Simulation summary

* SnCdPAs in #9: HSE06 hybrid DFT formation energy from the elements -0.18 eV per atom
* Y2Ba2O5 in #12: DFT (PBEsol) formation energy from the elements -3.16 eV per atom
* ordered K2S0.5Se0.5 in #123: r2SCAN meta-GGA formation energy from the elements -1.28 eV per atom
* ordered ZnSn0.5Si0.5N2 in #82: PET-MAD-S 1.6 (machine-learned potential) formation energy from the elements -0.54 eV per atom
* Mo2WNbSe8 in #25: rVV10 formation energy from the elements -0.61 eV per atom
* AuPd3Fe2 in #123: r2SCAN meta-GGA formation energy from the elements -0.14 eV per atom
* Al3ScMg2O8 in #8: DFT (PBEsol) formation energy from the elements -3.01 eV per atom
* LaCsSeTe in #160: PET-OMat-S (machine-learned potential) formation energy from the elements -1.65 eV per atom
* TiMo2Se6 in P3m1: rVV10 formation energy from the elements -0.70 eV per atom
* NiMoTiHf in #99: DFT (PBEsol) formation energy from the elements -0.26 eV per atom
* Cs2GeCl2Br2 in I4/mmm: r2SCAN meta-GGA formation energy from the elements -1.65 eV per atom
* HgCu2GeSe2Te2 in #42: HSE06 hybrid DFT formation energy from the elements -0.28 eV per atom
* Al2CoIr in #225: r2SCAN meta-GGA formation energy from the elements -0.80 eV per atom
* AuNa3Se2 in #167: DFT (PBEsol) formation energy from the elements -0.84 eV per atom
* IrKCs2H6 in #225: DFT-LDA formation energy from the elements -0.50 eV per atom
* A15 AuNb3: PET-OMAD-S (machine-learned potential) formation energy from the elements -0.14 eV per atom
* Sc2S2Te in P-3m1: r2SCAN meta-GGA formation energy from the elements -1.85 eV per atom
* Ca2ZnAsSb in Cmc21: r2SCAN meta-GGA formation energy from the elements -1.05 eV per atom
* ordered Ga0.5Al0.5As in #25: r2SCAN meta-GGA formation energy from the elements -0.54 eV per atom
* Ga2CaS2Se2 in #66: SevenNet-l3i5 (machine-learned potential) formation energy from the elements -1.05 eV per atom
* Mo2ZrSiC4 in #156: SevenNet-l3i5 (machine-learned potential) (remark: doubtful: it relaxed to a cell whose proportions differ from the given one's by over 8%) formation energy from the elements 0.18 eV per atom
* BiZnBaBr in #166: optB88-vdW formation energy from the elements -1.18 eV per atom
* SnCd3S4 in #121: PET-OMat-S (machine-learned potential) formation energy from the elements -0.51 eV per atom
* TlHg2LiSe2O2 in #5: MACE-MPA-0 (machine-learned potential) formation energy from the elements -0.61 eV per atom